Computed values

With r²SCAN, we obtain for tetragonal LaO₄V a total magnetic moment per atom of 0.0 μ_B/atom.

Calculations on Sc2Ni3P4 in P-4m2 with r²SCAN yield a total magnetic moment per atom of 0.0 μ_B/atom.

With r²SCAN, we obtain for Cu₄ScSn in F4̄3m a total magnetic moment per atom of 0.0 μ_B/atom.

Calculations on CCrGeV in P3̄m1 with r²SCAN yield a total magnetic moment per atom of 0.0 μ_B/atom.

With r2SCAN+rVV10, we obtain for NaPtAlO4 in Imma a total magnetic moment per atom of 0.0 μ_B/atom.

Calculations on Sc2CuS in R-3m with r²SCAN yield a total magnetic moment per atom of 0.0 μ_B/atom.

Calculations on pyrochlore Ca₂Ir₂O₇ with r²SCAN yield a total magnetic moment per atom of 0.1 μ_B/atom.

Calculations on Al₂BiP in I4̄2d with r2SCAN+rVV10 yield a total magnetic moment per atom of 0.0 μ_B/atom.

With r²SCAN, we obtain for Fe₂Ge₃ in R3̄c a total magnetic moment per atom of 0.0 μ_B/atom.

With r2SCAN+rVV10, we obtain for SeTe in P3₁21 a total magnetic moment per atom of 0.0 μ_B/atom.

With r²SCAN, we obtain for BaO₅Ti₂ in Pnma a total magnetic moment per atom of 0.0 μ_B/atom.

Calculations on AlTi₃ in P6₃/mmc with r²SCAN yield a total magnetic moment per atom of 0.0 μ_B/atom.

Calculations on orthorhombic CV₂ with r²SCAN yield a total magnetic moment per atom of 0.0 μ_B/atom.

With r²SCAN, we obtain for SrCa3Mg4Si8O24 in P2 a total magnetic moment per atom of 0.0 μ_B/atom.

With r²SCAN, we obtain for In₂Te₆Zn₃ in R3 a total magnetic moment per atom of 0.0 μ_B/atom.

With r2SCAN+U, we obtain for CoCrLiO₄ in C2/c a total magnetic moment per atom of 0.3 μ_B/atom.

With r2SCANh, we obtain for CdMnTe₂ in R3m a total magnetic moment per atom of 0.0 μ_B/atom.

Calculations on BaSm₂Te₄ in Pnma with r2SCAN+rVV10 (remark: 4f moments left out) yield a total magnetic moment per atom of 0.0 μ_B/atom.

Calculations on Al₂O₅V in Cmcm with r2SCAN+U+rVV10 (remark: the magnetic order is undecided) yield a total magnetic moment per atom of 0.1 μ_B/atom.

Calculations on OSr₂Te in P4/nmm with r2SCAN+rVV10 yield a total magnetic moment per atom of 0.0 μ_B/atom.

With r²SCAN, we obtain for Ge₂Mn in I4/mcm a total magnetic moment per atom of 0.0 μ_B/atom.

Calculations on Na2BeB2O5 in C2/c with r²SCAN yield a total magnetic moment per atom of 0.0 μ_B/atom.

With r²SCAN, we obtain for GePdTi in F4̄3m a total magnetic moment per atom of 0.0 μ_B/atom.

With r²SCAN, we obtain for InLiO₂ in P4/nmm a total magnetic moment per atom of 0.0 μ_B/atom.